First-principles data

1. SnGeSSe, free-standing 2D crystal, uniaxial ε = -1% along the shortest lattice translation: HSE06@PBE theoretical band-gap energy 1.16 eV
2. GaTeCl, free-standing 2D crystal: DFT (LDA) theoretical band-gap energy 2.25 eV
3. Ba$_{2}$TiSnO$_{6}$ in #123, at 12 GPa: DFT-PBE volume 12.9 Å³ per atom
4. ZrSi4GeN8 in I-4, +1.6% biaxial strain in the (001) plane: DFT-PBE electron effective mass 0.45 m0
5. NaGdS$_{2}$ in #166: DFT-r2SCAN largest local magnetic moment (spin contribution) 6.764 Bohr magnetons
6. Os in P63/mmc: vdW-DF-cx lowest optical phonon frequency at Γ (imaginary shown as negative) 168.5 cm^-1
7. InGa$_{2}$AlSb$_{4}$ in #8, at 6 GPa: DFT-PBEsol volume 27.3 Å³ per atom
8. GaAl5P5As in Cm: DFT-PBE length of lattice vector a 17.07 Å, unit cell dimension b 3.921 Å, length of lattice vector c 7.841 Å, theoretical density 2.823 g/cm³, mean distance to the closest neighbouring atom 2.389 Å, interaxial angle β in the conventional cell 103.3 deg